Computed values

With PET-OMAD-S (machine-learned potential), we obtain for Mg3BN3 (P4/mmm) (+2% uniaxial strain along [001]) an energy relative to the unstrained cell of 3.138 meV/atom and a uniaxial stress, positive in tension of 4.717 GPa.

With PET-MAD-S 1.6 (machine-learned potential), we obtain for LuAgSSe (R-3m) (+3% biaxial strain in the (11-20) plane) an energy relative to the unstrained cell of 7.055 meV/atom and a mean in-plane stress, positive in tension of 1.696 GPa.

Calculations on ordered Sc0.5Ga0.5N (P2/m) (+2.4% biaxial strain in the (100) plane) with PET-OMAD-S (machine-learned potential) yield an energy relative to the unstrained cell of 14.80 meV/atom and a mean in-plane stress, positive in tension of 9.012 GPa.

With MACE-MPA-0 (machine-learned potential), we obtain for HfSn2 (Cmcm) (-2.25% biaxial strain in the (001) plane, other dimensions held) an energy relative to the unstrained cell of 14.94 meV/atom and a mean in-plane stress, positive in tension of -4.992 GPa.

With r2SCAN+SOC, we obtain for LiScAlBiO6 (R3) (+3% uniaxial strain along [1-100]) an energy relative to the unstrained cell of 5.554 meV/atom and a uniaxial stress, positive in tension of 5.322 GPa.

With N12, we obtain for B2NP (P3m1) (+3% biaxial strain in the (10-10) plane) an energy relative to the unstrained cell of 25.73 meV/atom and a mean in-plane stress, positive in tension of 15.63 GPa.

With r2SCAN, we obtain for YSc2InN4 (P4mm) (+2.25% biaxial strain in the (001) plane, other dimensions held) an energy relative to the unstrained cell of 15.82 meV/atom and a mean in-plane stress, positive in tension of 8.753 GPa.

With rigid-ion Morse (force field), we obtain for Ba2GeO4 (I4/mmm) (+2% uniaxial strain along [001]) an energy relative to the unstrained cell of 2.495 meV/atom and a uniaxial stress, positive in tension of 2.680 GPa.